Crystal  Symmetry  Case  Theory  Remark  Result  experiment
BN  P-6m2  -  MACE-MPA-0 (machine-learned potential)  doubtful: it includes the strain energy of another functional's geometry  enthalpy of formation -1.33 eV atom⁻¹  BN (hexagonal, P63/mmc): formation enthalpy = -254.4 kJ/mol (298 K)
CsRbLi$_4$Cl$_6$  C2/m, #12  -  PBE  -  crystallographic density D$_x$ 2.595 g cm⁻³; average distance from each atom to its closest neighbor 2.587 Å; cell length a 6.888 Å; b 12.59 Å; cell length c 6.886 Å; lattice angle β of the conventional cell 100.6 deg  -
CoPd$_2$Ni$_3$  C2, #5  -  MACE-MPA-0 (machine-learned potential)  -  lowest optical-branch frequency at the BZ center (negative for an imaginary mode) 65.13 cm^-1  -
AlBN$_2$  P-6m2, #187  -  PBE0  -  computed VBM–CBM gap 4.27 eV  -
KTiS$_2$  R-3m, #166  -  PBE  -  cell length a 3.659 Å; cell length c 21.89 Å; crystallographic density D$_x$ 2.966 g cm⁻³; average distance from each atom to its closest neighbor 2.666 Å; shortest S nearest-neighbour distance 2.519 Å; d$_{max}$ from S to its first coordination shell 2.519 Å  -
Sc6GaAlN8  P3m1  -  MACE-MPA-0 (machine-learned potential)  doubtful  lowest optical-branch frequency at the BZ center (negative for an imaginary mode) 72.06 cm^-1  -
Al2SeS  -  sheet, +2% biaxial strain in its plane  r2SCAN  -  lowest optical-branch frequency at the BZ center (negative for an imaginary mode) 78.15 cm^-1  -
Al$_4$PAs$_3$  R3m, #160  (0001)-plane biaxial strain: -1.5%  PBEsol  -  V/N 21.8 Å³ per atom  -